According to transition-state theory on optB88-vdW//r2SCAN+rVV10, (cyclopentadienyl)tris(dimethylamido)hafnium adsorbed on a full inhibitor layer of CF3COOH (bound by CF3COOH + OH* → C2O2F3* + H2O; 3.4 per nm²), less one molecule per cell, on amorphous SiO2 surface bearing 4.1 OH groups per nm² (simulation cell cross-section 1.45 nm²) (remark: not checked against measurements; one patch of a glass that a learned potential made; the slab has a lower form; with estimated vibrations) has a molecular desorption activation energy from the local Arrhenius slope at 250 °C of 0.98 eV, a log10[k_des,mol (s⁻¹)] at 150 °C of 7.4, a log10[k_des,mol (s⁻¹)] at 250 °C of 9.6 and a log10[k_des,mol (s⁻¹)] at 350 °C of 11.1.
According to transition-state theory on ωB97M-V//r2SCAN+rVV10, methoxo(methyl)bis(methylcyclopentadienyl)hafnium adsorbed on a full inhibitor layer of ethanol (bound by EtOH + OH* → C2H5O* + H2O; 5.9 per nm²) on amorphous HfO2 surface bearing 6.7 OH groups per nm² (simulation cell cross-section 1.19 nm²) (remark: not checked against measurements; one patch of a glass that a learned potential made; with estimated vibrations) has a molecular desorption activation energy from the local Arrhenius slope at 250 °C of 0.91 eV, a log10[k_des,mol (s⁻¹)] at 150 °C of 7.9, a log10[k_des,mol (s⁻¹)] at 250 °C of 10.0 and a log10[k_des,mol (s⁻¹)] at 350 °C of 11.4.
At the transition-state theory on r2SCAN+rVV10 level, bis(diethylamino)silane adsorbed on a full inhibitor layer of aniline (bound by aniline → C6H6N* + ½ H2; 2.7 per nm²), less one molecule per cell, on W (110), bare (simulation cell cross-section 1.48 nm²) (remark: not checked against measurements; with estimated vibrations) shows a molecular desorption activation energy from the local Arrhenius slope at 250 °C of 2.68 eV, a log10 of the pre-exponential factor for molecular desorption in s⁻¹ at 250 °C of 20.5, a log10[k_des,mol (s⁻¹)] at 150 °C of -11.5, a log10[k_des,mol (s⁻¹)] at 250 °C of -5.4 and a log10[k_des,mol (s⁻¹)] at 350 °C of -1.3.
At the transition-state theory on optB88-vdW//r2SCAN+rVV10 level, bis(cyclopentadienyl)nickel adsorbed on a full inhibitor layer of aniline (bound by aniline → C6H6N* + ½ H2; 4.5 per nm²), less one molecule per cell, on bare TiN(100) surface (simulation cell cross-section 1.78 nm²) (remark: not checked against measurements; with estimated vibrations) shows a molecular desorption activation energy from the local Arrhenius slope at 250 °C of 0.74 eV, a log10[k_des,mol (s⁻¹)] at 150 °C of 7.9, a log10[k_des,mol (s⁻¹)] at 250 °C of 9.6 and a log10[k_des,mol (s⁻¹)] at 350 °C of 10.7.